Calculated properties

reduced-density amorphous InGaZnO4 (ρ = 5.24 g cm⁻³), Zn atom (bonded to 4 O; 3.83 Å from the defect) at interstitial H (charge -1; as a hydroxyl; nearest metals Zn at 2.4 Å, Zn at 2.5 Å, Zn at 2.6 Å, In at 3.1 Å and Ga at 3.3 Å) | r2SCAN (remark: not checked against measurements; a learned potential made the glass; metals trap two of the electrons, and in HSE06 such forms are almost never as stable as charge +1; includes a lasting rearrangement of the glass; without the cell's charged background, about 0.2 eV higher per unit of positive charge; with the core hole its sign may differ) | Zn 1s BE shift (initial state only) vs. mean Zn BE of the defect-free film -0.52 eV | defect-induced initial-state shift in the Zn 1s binding energy of the same atom 0.02 eV